Simulation summary

Task: estimate the rev-vdW-DF2 result for cyclo[CH2CH2CH2CH2CH2] adsorbed on Si-terminated hexagonal MoSi2(10-11).
Answer: ΔE_ZPE,ads 0 eV, net Bader charge of the adsorbate -0.05 e, work function change upon adsorption at one adsorbate per 1.07 nm² -0.17 eV and maximum harmonic vibrational wavenumber of the adsorbate 2994 1/cm

Task: estimate the r²SCAN+rVV10 result for one N2 molecule in a-SiOCN (11 at.% H, Si40O40N18C10H14 supercell) (at the bottleneck of one cell, ring of 7 Si, 2 N and 5 O atoms, centered 1.76 Å from the nearest atom of the unperturbed glass, shortest contact N–O 2.38 Å) (remark: not checked against measurements; the glass is a bond-switching model; for the intact gas, which may also react with the glass).
Answer: percolation barrier for permeation through the glass, measured from the free gas 2.09 eV, diffusion activation energy ED (maximum along the most favourable pathway through the glass, measured from the most stable site) 2.40 eV and zero-point contribution to the permeation barrier 0.07 eV

Task: estimate the r²SCAN result for the 72 In atoms in amorphous In2O3 (defect-free, quenched sample 3) (remark: not checked against measurements; a learned potential made the glass).
Answer: mean In 1s core-level binding-energy shift in the initial-state approximation for the 3 sites bonded to 4 O, with respect to the mean of all In sites 0.34 eV, mean In 1s core-level binding-energy shift in the initial-state approximation for the 33 sites bonded to 5 O, with respect to the mean of all In sites 0.07 eV and mean In 1s core-level binding-energy shift in the initial-state approximation for the 36 sites bonded to 6 O, with respect to the mean of all In sites -0.09 eV

Q: What does r²SCAN+rVV10 give for the etch step (*O)2(*SiH)SiH + H(g) → (*O)(*SiH)SiH• + *OH (H• breaking the Si-O back bond, from the O side; O inserted in two of its back bonds) on hydrogen-passivated Si(100)-2×1 surface with one hydrogen atom on each dimer atom (computational cell spanning 1.18 nm² in the surface plane) (remark: not checked against measurements)?
A: The energy change on forming the product from the separated reactants is -0.12 eV.